compound  symmetry  method  result
WSi  P4/nmm, No. 129  r²SCAN  B0 257 GPa
Au4Ag4Cu  I4/mmm, No. 139  r²SCAN  E_form -0.03 eV/atom
Rb3La3PuO8  R-3m  r²SCAN  m(Pu) 3.57 μB
PtCa3  Cmcm, No. 63  r2SCAN+rVV10  modulus of rigidity (G) 16.3 GPa; elastic modulus 41.6 GPa; Poisson coefficient 0.27; mass density 4.33 g/cm3; hydrostatic bulk modulus 28.9 GPa; A^U 0.62